Simulation summary

We ran r2SCAN on Rb3BeF5 in I4/mcm and found that its calculated energy band gap is 6.96 eV.

When La2IrZn3Ge4 in P-4m2 is calculated with r2SCAN, the V_zz(La) is -1.46 ×10²¹ V/m², the asymmetry parameter η of the La EFG tensor is 0.91, the magnitude of C_Q(La) is 7.27 MHz and the highest-frequency La NQR line is 1.42 MHz.

When SrCaSn2As2 in P4mm is calculated with r2SCAN+rVV10, the R(450 nm) is 34 %, the R(550 nm) is 43 %, the R(633 nm) is 46 % and the R(650 nm) is 45 %.

We ran r2SCAN on Sr4Ir in I4_1/amd and found that its volume is 41.2 A^3/atom.